When a germanium dopant on a silicon site complexed with a carbon dopant on an oxygen site in α-quartz silicon(IV) oxide in P3_221 (charge 0, spin 1, about C1 symmetry, nucleus: O with 2 Si at 1.61 Å, 3.22 Å from the atom with the most spin) is calculated with PBEsol on HSE06 geometries, the ¹⁷O isotropic hyperfine coupling constant is -3.38 MHz, the axial component of the ¹⁷O hyperfine tensor, (A∥ − A_iso)/2 is -1.04 MHz, the ¹⁷O quadrupolar coupling constant CQ is -5.17 MHz and the spin-up minus spin-down electron count in the atom's Voronoi cell is 0.017 electrons. We ran DD-PBE0 on HSE06 geometries on a chromium dopant on a hafnium site in baddeleyite-type hafnium(IV) oxide (charge -2, spin 2, about C1 symmetry, nucleus: O with 2 Hf at 1.97 to 2.08 Å and 1 Cr at 1.98 Å, 1.98 Å from the atom with the most spin) and found that its ¹⁷O isotropic hyperfine coupling constant is 0.51 MHz, its axial component of the ¹⁷O hyperfine tensor, (A∥ − A_iso)/2 is 0.65 MHz, its ¹⁷O quadrupolar coupling constant CQ is 0.92 MHz and its spin-up minus spin-down electron count in the atom's Voronoi cell is 0.043 electrons.